Computed values

silicon, Pt at a substitutional site paired with interstitial H (Pt_Si–Hᵢ), charge 0, spin 1/2, about Cs symmetry, nucleus: Pt with 1 H at 1.62 Å and 4 Si at 2.37 to 2.38 Å, part of the defect and with the most spin by r2SCAN on HSE06 geometries (remark: transition-metal guests' couplings missed their lab check; much of the isotropic part may be the PAW potential's error; the orbital term is left out, and may be large; in a test radical the isotropic part was over 25% off the all-electron value) => isotropic hfcc for ¹⁹⁵Pt -305 MHz
alpha-quartz SiO2 in P3221, Pt on Si's site, charge +1, spin 1/2, about C2 symmetry, nucleus: Pt with 4 O at 1.83 to 1.89 Å, part of the defect and with the most spin by PBEsol on HSE06 geometries (remark: transition-metal guests' couplings missed their lab check; the ground state is unsure; much of the isotropic part may be the PAW potential's error; the orbital term is left out, and may be large) => isotropic hfcc for ¹⁹⁵Pt -532 MHz
zinc oxide, Pt substitutional on Zn (PtZn), charge +1, spin 1/2, about Cs symmetry, nucleus: Pt with 5 O at 2.03 to 2.21 Å, part of the defect and with the most spin by r2SCAN on HSE06 geometries (remark: transition-metal guests' couplings missed their lab check; much of the isotropic part may be the PAW potential's error; the orbital term is left out, and may be large; in a test radical the isotropic part was over 25% off the all-electron value) => isotropic hfcc for ¹⁹⁵Pt 1656 MHz
beta-silicon nitride in P6₃/m, Pt substitutional on Si (PtSi), charge -1, spin 1/2, about C1 symmetry, nucleus: Pt with 4 N at 1.97 to 2.12 Å, part of the defect and with the most spin by HSE (remark: transition-metal guests' couplings missed their lab check; much of the isotropic part may be the PAW potential's error; the orbital term is left out, and may be large) => isotropic hfcc for ¹⁹⁵Pt -495 MHz